Computed values

[r2SCAN+rVV10] Pb(111) on V2C(110) (ζ-Fe2N structure): reversible work per unit area to separate the interface into two free surfaces = 2.20 J/m², work of adhesion W_ad (at most 2γ_metal) = 0.93 J/m², wetting angle = 0 deg, film–substrate separation = 1.89 Å
[r2SCAN with HSE06 band edges] AlGaN2 (0001) contacted by ScAs (remark: this method failed its lab check): n-type SBH = 2.16 eV, p-type SBH = 2.02 eV